| Compound | Space group | System | Functional | Remark | Result |
|---|---|---|---|---|---|
| In-Ga-Zn oxide (amorphous, 4:1:1 metal atomic ratio) | - | H atom (of a hydroxyl; nearest O at 0.978 and 2.15 Å; its O has In at 2.15 Å (which has 6 O), In at 2.16 Å (5 O)) at interstitial H (charge -1; as a hydroxyl; nearest metals In at 2.6 Å, In at 2.7 Å, In at 2.8 Å, Zn at 3.2 Å and In at 3.2 Å) | HSE06 on r2SCAN geometries | such values missed their lab check, which had only other elements; a learned potential made the glass; it may ionize in a larger cell; metals trap two of the electrons, and in HSE06 such forms are almost never as stable as charge +1 | ²H quadrupolar coupling constant (C_Q) 0.261 MHz; ηQ 0.04 |
| Hf(NH₂)I(ads) → Hf(NH₂)(ads) + I(ads) on HfN(100) with mixed Hf/N termination | - | - | harmonic transition-state theory on RPBE//rev-vdW-DF2 | close to its periodic image, so may depend on the cell's size; no saddle was found on the path | log10 of the forward rate coefficient in s⁻¹ at 200 °C 5.2; log10 of the forward rate coefficient in s⁻¹ at 300 °C 6.6; log10 of the forward rate coefficient in s⁻¹ at 400 °C 7.7; base-10 logarithm of the per-site reverse rate constant in s⁻¹ at 300 °C and unit coverages 12.9 |
| glassy Zn₂SiO₄ | - | reaction Si-O + NH3 → Si-NH2 + H-O of one molecule with one Si-O bond, local environment of one typical 1.63 Å bond: 4 O around the attacked Si, 1 Si and 2 Zn around the leaving O, whose remaining bonds make 124° and 129° with that bond | r2SCAN+rVV10 | a learned potential made the glass; other bonds change too; counted from a lower form of the glass | ZPE correction to the energy of the unreacted molecule next to the bond (relative to the free gas and bare glass) 0.16 eV |
| 4H-SiC | - | F-Sc pair (FC–ScSi), 4H polytype, charge 0, on the C site with 4 Si at 1.89 Å and the Si site with 4 C at 1.89 to 1.90 Å, atom: Si with 1 F at 1.64 Å and 3 C at 1.83 to 1.84 Å, 1.6 Å from the defect | PBEsol ΔSCF on r2SCAN geometries | such values missed their lab check; the frozen core may make Si's shifts 10 to 20% too large | Si 2p BE shift referenced to the same crystallographic site in the pristine host 0.86 eV; Si 2p XPS chemical shift vs. the mean of all silicon sites in the defect-free crystal 0.84 eV |
| amorphous Ga-Zn-O with Ga:Zn = 1:5 | - | O atom (neighbours Zn at 1.95 Å (which has 4 O), Zn at 1.97 Å (4 O), Zn at 1.99 Å (4 O), Zn at 2.01 Å (4 O); 2.16 Å from the defect) at an O vacancy (charge +2; the missing O was bonded to 4 Zn; nearest metals Zn at 2.1 Å, Zn at 2.4 Å, Zn at 2.5 Å, Zn at 2.5 Å and Zn at 3.0 Å), convolved with a 1 eV broadening function, energies calibrated on the observed peak of ZnO | r2SCAN with half a core hole | not checked against measurements; a learned potential made the glass | σ_peak (O K-edge absorption, 1st of 3 peaks) 1.12 Mb; O K-edge XAS intensity at the top of peak 2 of 3 (as a cross section) 0.94 Mb; O K-edge absorption cross section at the 3rd of 3 peaks 0.56 Mb |
| cubic Y₂O₃ | - | Sb replacing Y (SbY), 6-fold O-coordinated Y site, mean distance 2.28 Å, total magnetic moment 0 μB for q = +2 and 1 μB for q = +1 | HISS | one charge is never the lowest (negative U); the host also self-traps holes; such barriers missed their lab check, and real ones can be far lower | height of the crossing point above the initial-state minimum in the configuration coordinate diagram, hole capture at q = +1 0.85 eV; activation barrier for capture of a hole at charge +1, Marcus model 1.16 eV |
| cassiterite (SnO₂) | - | Ga-H pair (Ga_Sn–Hᵢ), charge +1, spin 1/2, about C1 symmetry, nucleus: Ga with 6 O at 1.88 to 2.25 Å, part of the defect, 2.25 Å from the atom with the most spin | HSE | the isotropic part lacks core polarization | ⁶⁹Ga isotropic hyperfine coupling -18.5 MHz; dipolar hyperfine coupling T(⁶⁹Ga) (A∥ = A_iso + 2T) 0.36 MHz |
| gas-phase abstraction Ru(EtCp)(dmpd) + F → Ru(cyclo[C(CHCH3)CHCHCHCH])(dmpd) + HF | - | dmpd: 2,4-dimethylpentadienyl | PW6B95-D3(BJ)//ωB97X-D3(BJ) | the same calculation in ωB97M-V missed its lab check on transition metals' reaction enthalpies | enthalpy of reaction at 298 K -190.7 kJ mol⁻¹ |
| α-cristobalite SiO2(101) with 4.9 single silanols per nm² | - | reaction O-InCl2* + Sb(SiMe3)3 → O-InCl(Sb(SiMe3)2)* + SiMe3Cl (ligand swap with a co-reactant; following O-H* + InCl3 → O-InCl2* + HCl; the grafted In is bonded to one O and one OH of the surface), 1.63 nm² cell | rev-vdW-DF2//r2SCAN+rVV10 | not checked against measurements | adsorption energy before reaction (negative if bound) -1.47 eV; energy of the separated products relative to the separated reactants -1.28 eV; product-complex energy relative to the separated reactants (products adsorbed, not yet desorbed) -1.87 eV; ΔE_des of the gaseous product 0.59 eV |
| monoclinic HfO₂ | P2₁/c | Mg-vacancy pair (MgHf–VO), 3-fold Hf-coordinated O site, mean distance 2.08 Å, total magnetic moment 0 μB for q = +2 and 1 μB for q = +1 | r²SCAN | one charge is never the lowest (negative U); from an extrapolated curve; such values missed their lab check | lattice relaxation energy in charge state +2, starting from the relaxed structure of charge state +1 2.45 eV |
| rhombohedral LaAlO₃ | - | Ti replacing Al (TiAl), net spin moment: 0 μB for charge +1, 1 μB for charge 0 | HSE | such values missed their lab check | lattice relaxation energy in charge state +1, starting from the relaxed structure of charge state 0 1.04 eV; Huang–Rhys factor in charge state +1, starting from the geometry of charge state 0 22; effective mode energy in charge state +1, one-dimensional +1/0 configuration coordinate 41 meV; lattice relaxation energy in charge state 0, starting from the relaxed structure of charge state +1 1.03 eV; Huang–Rhys factor in charge state 0, starting from the geometry of charge state +1 22; effective mode energy in charge state 0, one-dimensional +1/0 configuration coordinate 41 meV |
| TiAl₃ intermetallic | I4/mmm | S trapped at a vacancy of Al, symmetry-distinct Al site of lowest energy, 4 S–Ti and 8 S–Al contacts | r²SCAN | rough, from a coarse k-mesh | V_rel -3.4 Å3 |
| rutile TiO₂ | P4₂/mnm | vacancy on the O sublattice (VO), net spin moment: 1 μB for charge +1, 2 μB for charge 0 | DD-r2SCAN | depends on the cell's size; the host also self-traps holes; such values missed their lab check | vertical emission energy for recombination of a valence band hole with the defect in charge state 0 2.36 eV |
| hydroxylated wurtzite ZnO(10-10), with 3.0 terminal OH, 3.0 bridging OH and 3.0 H2O per nm² | - | C atom (in C8H25HfN4; bonded to 3 H and N; one of 8 alike) of reacted Hf(NMe2)4 (turned into C8H25HfN4 (with H from the slab, on O)), coverage 0.75 per nm² | r2SCAN+rVV10 | other products may be lower | distance from C to its nearest bonded H neighbour 1.09 Å; length of the longest carbon–hydrogen bond 1.10 Å; internuclear distance of the carbon-nitrogen bond 1.44 Å; perpendicular height above the outermost heavy atom of the adsorbate-free substrate 4.1 Å |
| ZrN | Fm-3m | under a constant hydrostatic tension of 2 GPa, in tension along [111], other stresses relaxed, stress and strain counted from the hydrostatic state | r²SCAN | - | ε_trans (⊥ load, ⊥ [11̄0]) at ε_axial = +15% -3.1 %; ε_trans (⊥ load, ⊥ [11̄0]) at ε_axial = +17.5% -3.4 % |
| surface step MoBr₄* + Si* → MoBr₃* + SiBr* on the Si-terminated Mo₃Si(110) surface carrying 17.7 preadsorbed Si per nm² | - | in-plane cell area 1.35 nm² | harmonic transition-state theory on rev-vdW-DF2 | this method missed its lab check on clean surfaces' barriers; the surface itself rearranges; the barrier may be too high, as the path starts above the reactants' lowest state; the search may have missed a lower arrangement of the layer; a lower path, on which other bonds change too, may exist; the barrier may be too low, as DFT didn't follow the whole path; DFT didn't follow the whole path | log10 k_fwd (s⁻¹ per site, unit coverages) at 200 °C 1.4; log10 k_fwd (s⁻¹ per site, unit coverages) at 300 °C 3.4; log10 k_fwd (s⁻¹ per site, unit coverages) at 400 °C 4.8 |